Simulation summary

[PET-OMAD-S (machine-learned potential)] SnAg2Mg in No. 123, neutral C(i), 32-atom cell, from the pure elements: ΔE_f = 3.33 eV
[optPBE-vdW] In3Sc2N5 in No. 160, (11-20) surface plane, 5.2 Å film: valence band maximum below the vacuum level = 4.62 eV
[PBEsol] Pd4Sr2PSb3 in No. 115, Te(P), 1 in 4: electronic DOS in a window of about ±0.4 eV centered on the Fermi energy = 0.465 states/eV per atom
[HSE06] γ-lithium thiophosphate, Br(S) (site 2 of 3), 1 in 16: substitution energy E_sub = 0.58 eV
[PBEsol] NiPt2Co in No. 25, neutral V(Co), 32-atom cell, from the pure elements: ΔE_f = 1.57 eV
[r2SCAN] Ti3SiO in Cmcm, Ge substituting for Si, 1 in 6: substitution energy E_sub = 0.28 eV
[LDA] Al2Ga2PAs3 in No. 42, Si(As) (site 1 of 2), 1 in 12 (remark: doubtful: it includes the strain energy of another functional's geometry): substitution energy E_sub = 1.81 eV
[PET-OMat-S (machine-learned potential)] ZnZr2Si in No. 38, (010) surface plane, 7.6 Å film: surface energy σ = 1.96 J/m2
[r²SCAN+SOC] Mg2Pb2Se3Te in P1 (remark: doubtful: it includes the strain energy of another functional's geometry): heat of formation = -0.86 eV per atom
[PBEsol] Cd4S3Se in No. 8: optical transition energy (median) = 5.180 eV
[r2SCAN] CoIr3 in No. 139, (100) surface plane, 3.7 Å film: E_vac − E_F = 5.26 eV
[SOGGA] LaZn4 in Cmcm: electronic DOS in a window of about ±0.4 eV centered on the Fermi energy = 0.590 states/eV per atom